Compound; Space group; Functional; Absorption cross section per unit volume of a small sphere in water from 400 to 700 nm [μm²/μm³]; Absorption cross section per unit volume of a small sphere in water from 700 to 1350 nm [μm²/μm³]
Mg6Ga5; C2/m; r2SCAN; 7.2; 2.2
AsPY2; R-3m; r2SCAN; 12; 4.0
La2OSnY; P4/mmm; r2SCAN; 20; 8.7
IrMg2; I4/mcm; r2SCAN; 22; 10
Hf3NiIr2ZnGa2; Amm2; r2SCAN; 12; 4.3
AuLa2P4Pd3; P-4m2; r2SCAN; 15; 8.0
C2InSTi4; P-6m2; r2SCAN; 15; 5.6
CoHf2Zn; P4/mmm; r2SCAN; 12; 4.0